Computed values

Formula, Symmetry, Case, Functional, Remark, Result
indium monophosphide, -, "hydrogen interstitial defect (H_i), charge state +1, free-carrier scattering neglected, defect concentration 1 × 10²⁰ cm⁻³, T = 300 K, RTA", PBEsol (partly with r²SCAN force constants) + T-matrix and Boltzmann transport, "the same calculation in r2SCAN missed its lab check on dopants that give free carriers; the defect's scattering is probably a little low; rough, as an atom is too loosely held to be harmonic", phonon frequency (below which 50% of the heat is carried) 1.6 THz; phonon mean free path (below which 50% of the heat is carried) 150 nm
β-carborundum, -, "substitutional scandium impurity at the silicon site (Sc_Si), charge state -1, free-carrier scattering neglected, defect concentration 1 × 10²⁰ cm⁻³, T = 300 K, RTA", PBEsol (partly with r²SCAN force constants) + T-matrix and Boltzmann transport, "the same calculation in r2SCAN missed its lab check on dopants that give free carriers; the defect's scattering is probably a little low; may not be converged in the phonon mesh; from a small supercell, whose images affect the defect strongly", phonon frequency (below which 50% of the heat is carried) 2.9 THz; phonon mean free path (below which 50% of the heat is carried) 890 nm
zinc-blende Ge0.5Si0.5, -, "modeled as an ordered crystal, T = 300 K, within the RTA", r²SCAN + Boltzmann transport (3- and 4-phonon and isotope scattering), "the real, disordered material conducts heat much less well", phonon frequency (below which 10% of the heat is carried) 0.75 THz; phonon frequency (below which 50% of the heat is carried) 2.1 THz; phonon frequency (below which 90% of the heat is carried) 4.0 THz
germanium, -, "aluminum interstitial defect (Al_i), charge state +1, free-carrier scattering neglected, defect concentration 1 × 10²⁰ cm⁻³, T = 300 K, RTA", PBEsol (partly with r²SCAN force constants) + T-matrix and Boltzmann transport, "the same calculation in r2SCAN missed its lab check on dopants that give free carriers; from a small supercell, whose images affect the defect strongly; the host's gap nearly or wholly closes in this functional", phonon frequency (below which 50% of the heat is carried) 0.98 THz; phonon mean free path (below which 50% of the heat is carried) 920 nm
IGZO, R3m, "substitutional tantalum impurity at the gallium site (Ta_Ga), ordered structure, +2 charge state, defect concentration 1×10²⁰ cm⁻³, 300 K, RTA, electron-phonon scattering neglected", r²SCAN + T-matrix and Boltzmann transport, "this method missed its lab check on dopants that give free carriers; the defect's scattering is probably a little low; the real, disordered material conducts heat much less well", phonon frequency (below which 50% of the heat is carried) 1.4 THz; phonon mean free path (below which 50% of the heat is carried) 230 nm
cubic diamond (carbon), -, "iron at a substitutional site (Fe_C), neutral defects, 1 × 10²⁰ cm⁻³, 300 K, RTA", PBEsol (partly with r²SCAN force constants) + T-matrix and Boltzmann transport, "the same calculation in r2SCAN missed its lab check; from a small supercell, whose images affect the defect strongly", phonon frequency (below which 50% of the heat is carried) 5.9 THz; phonon mean free path (below which 50% of the heat is carried) 510 nm
gallium mononitride, -, "substitutional lithium impurity at the gallium site (Li_Ga), charge state -2, free-carrier scattering neglected, defect concentration 1 × 10²⁰ cm⁻³, T = 300 K, RTA", HSE06 (partly with r²SCAN force constants) + T-matrix and Boltzmann transport, the same calculation in r2SCAN missed its lab check on dopants that give free carriers; the defect's scattering is probably a little low, phonon frequency (below which 50% of the heat is carried) 2.2 THz; phonon mean free path (below which 50% of the heat is carried) 820 nm
elemental silicon, -, "sulfur at a substitutional site (S_Si), charge state +2, free-carrier scattering neglected, defect concentration 1 × 10²⁰ cm⁻³, T = 300 K, RTA", r²SCAN + T-matrix and Boltzmann transport, this method missed its lab check on dopants that give free carriers, phonon frequency (below which 50% of the heat is carried) 2.1 THz; phonon mean free path (below which 50% of the heat is carried) 920 nm
β-Si3N4, P63/m, "P on Si's site, charge -1, P relaxed off the site, like an interstitial beside a vacancy, no free-carrier scattering, 1e20 defects/cm³, 300 K, relaxation-time approximation", PBEsol (partly with r²SCAN force constants) + T-matrix and Boltzmann transport, the same calculation in r2SCAN missed its lab check on dopants that give free carriers; the defect's scattering is probably a little low; this method makes the pure crystal's conductivity far too high, phonon frequency (below which 50% of the heat is carried) 3.5 THz; phonon mean free path (below which 50% of the heat is carried) 290 nm
magnesium monoxide, -, "substitutional cobalt impurity at the magnesium site (Co_Mg), charge state +1, free-carrier scattering neglected, defect concentration 1 × 10²⁰ cm⁻³, T = 300 K, RTA", r²SCAN + T-matrix and Boltzmann transport, this method missed its lab check on dopants that give free carriers; the defect's scattering is probably a little low, phonon frequency (below which 50% of the heat is carried) 6.1 THz; phonon mean free path (below which 50% of the heat is carried) 35 nm
c-boron nitride, -, "substitutional carbon impurity at the boron site (C_B), BTE-RTA, T = 300 K, off-centre C with q = -1, n_def = 1 × 10^20 cm^-3, phonon–electron scattering omitted", HSE06 (partly with r²SCAN force constants) + T-matrix and Boltzmann transport, the same calculation in r2SCAN missed its lab check on dopants that give free carriers; the defect's scattering is probably a little low, phonon frequency (below which 50% of the heat is carried) 7.0 THz; phonon mean free path (below which 50% of the heat is carried) 560 nm
cubic boron monoarsenide, -, "oxygen interstitial defect (O_i), neutral defects, 1 × 10²⁰ cm⁻³, 300 K, RTA", r²SCAN + T-matrix and Boltzmann transport, "this method missed its lab check; rough, as an atom is too loosely held to be harmonic", phonon frequency (below which 50% of the heat is carried) 3.7 THz; phonon mean free path (below which 50% of the heat is carried) 310 nm
bixbyite diindium trioxide, -, "substitutional carbon impurity at the oxygen site (C_O), q = -1, 1 unpaired spin, defect density 1e20 cm⁻³, RTA at 300 K without phonon-carrier scattering", r²SCAN + T-matrix and Boltzmann transport, this method missed its lab check on dopants that give free carriers; the defect's scattering is probably a little low; leaves out scattering by the defect's spin or reorientation; the change in the bonds probably reaches beyond the atoms calculated, phonon frequency (below which 50% of the heat is carried) 1.5 THz; phonon mean free path (below which 50% of the heat is carried) 130 nm
zinc monoxide, -, "substitutional phosphorus impurity at the oxygen site (P_O), uncharged, spin moment 1 μ_B per defect, 1e20 defects per cm³, 300 K, single-mode relaxation time approximation", HSE06 (partly with r²SCAN force constants) + T-matrix and Boltzmann transport, the same calculation in r2SCAN missed its lab check; leaves out scattering by the defect's spin or reorientation; the change in the bonds probably reaches beyond the atoms calculated, phonon frequency (below which 50% of the heat is carried) 2.0 THz; phonon mean free path (below which 50% of the heat is carried) 76 nm
gallium monophosphide, -, "substitutional tungsten impurity at the gallium site (W_Ga), charge state -1, free-carrier scattering neglected, defect concentration 1 × 10²⁰ cm⁻³, T = 300 K, RTA", r²SCAN + T-matrix and Boltzmann transport, this method missed its lab check on dopants that give free carriers; the defect's scattering is probably a little low, phonon frequency (below which 50% of the heat is carried) 1.6 THz; phonon mean free path (below which 50% of the heat is carried) 400 nm
alpha-Al2O3, R-3c, "W on Al's site, charge +3, no free-carrier scattering, 1e20 defects/cm³, 300 K, relaxation-time approximation", r²SCAN + T-matrix and Boltzmann transport, this method missed its lab check on dopants that give free carriers; the defect's scattering is probably a little low, phonon frequency (below which 50% of the heat is carried) 5.2 THz; phonon mean free path (below which 50% of the heat is carried) 28 nm